r²SCAN+rVV10 predicts that cubic magnesium silicide (111) with a rhombohedral antimony(0001) overlayer (remark: this method failed a lab check: work of separation) has a work of separation (WoS) of 0.68 J/m2. r²SCAN+rVV10 predicts that cubic aluminum arsenide (110) with a cubic cadmium sulfide (110) overlayer has an interfacial separation energy per unit area of 1.68 J/m2, a min. cross-interface atomic distance of 2.30 Å and an interfacial dipole shift of -0.12 eV. r²SCAN+rVV10 predicts that R-3m PdCoO2(0001) on Cmc21 Al4CO4(110) (remark: this method failed a lab check: work of separation) has a work of separation (WoS) of 2.45 J/m2. r²SCAN+rVV10 gives yellow thallium iodide (001) with a face-centered cubic aluminum(110) overlayer (remark: this method failed a lab check: work of separation) a work of separation (WoS) of 0.45 J/m2. r²SCAN+rVV10 gives tetragonal TiAlN2(001) [rock salt (100)] with a cubic V3Sb(110) overlayer a work of separation (WoS) of 4.16 J/m2, a smallest cross-interface atomic separation of 2.02 Å and a ΔΦ (V3Sb relative to TiAlN2) of 2.14 eV. r²SCAN+rVV10 predicts that orthorhombic Hf3AlN(010) with a cubic Ni3Ge(111) overlayer has a work of separation (WoS) of 4.39 J/m2, a smallest cross-interface atomic separation of 2.44 Å and a ΔΦ (Ni3Ge relative to Hf3AlN) of 0.72 eV. r²SCAN+rVV10 predicts that platinum(001) in contact with corundum-structured alumina(01−12) (remark: this method failed a lab check: a work of adhesion's change between two substrates) has an interfacial cleavage energy of 1.47 J/m2, a min(W_sep, 2γ_metal) of 1.47 J/m2 and a Young–Dupré contact angle of 114 degrees. Measurements on Pt on Al2O3 find a work of adhesion of 1.817 J/m² (solid metal, grain boundary groove). r²SCAN+rVV10 gives orthorhombic InGaN2(010) [wurtzite (10-10)] with a L12 TmIn3(111) overlayer (remark: this method failed a lab check: work of separation) a work of separation (WoS) of 2.28 J/m2. r²SCAN+rVV10 gives trigonal zirconium ditelluride (0001) with a rhombohedral Ti5Al2C3(0001) overlayer a work of separation (WoS) of 2.07 J/m2, a smallest cross-interface atomic separation of 2.68 Å and a ΔΦ (Ti5Al2C3 relative to ZrTe2) of -0.15 eV. r²SCAN+rVV10 gives copper(111) in contact with rutile-structured germanium dioxide (101) (remark: this method failed a lab check: a work of adhesion's change between two substrates) an interfacial cleavage energy of 1.50 J/m2, a min(W_sep, 2γ_metal) of 1.50 J/m2 and a Young–Dupré contact angle of 101 degrees. r²SCAN+rVV10 predicts that tungsten(110) in contact with palladium silicide (0001) has an interfacial cleavage energy of 3.87 J/m2, a min(W_sep, 2γ_metal) of 3.87 J/m2, a Young–Dupré contact angle of 91 degrees and an interfacial distance of 1.90 Å. r²SCAN+rVV10 gives Pnma PdSi(111) on Fm-3m ZrO2(111) (remark: this method failed a lab check: work of separation) a work of separation (WoS) of 1.27 J/m2. r²SCAN+rVV10 gives tetragonal AlInAs2(112) [zincblende (110)] with a cubic cadmium sulfide (110) overlayer, coincidence cell 2 an interfacial separation energy per unit area of 1.43 J/m2, a min. cross-interface atomic distance of 2.31 Å and an interfacial dipole shift of 0.07 eV. r²SCAN+rVV10 predicts that orthorhombic molybdenum trioxide (100) with a cubic cadmium telluride (110) overlayer has a work of separation (WoS) of 0.18 J/m2, a smallest cross-interface atomic separation of 3.17 Å and an interface dipole potential step ΔV of -1.13 eV. r²SCAN+rVV10 gives monoclinic Sr2Ru3O10(100) with an orthorhombic niobium monoboride (001) overlayer a work of separation (WoS) of 2.99 J/m2, a smallest cross-interface atomic separation of 1.41 Å and a ΔΦ (NbB relative to Sr2Ru3O10) of -0.69 eV. r²SCAN+rVV10 gives rhombohedral zirconium dichloride (0001) with a hexagonal InGaO3(10-10) overlayer a work of separation (WoS) of 0.31 J/m2, a smallest cross-interface atomic separation of 2.96 Å and an interface dipole potential step ΔV of 0.55 eV.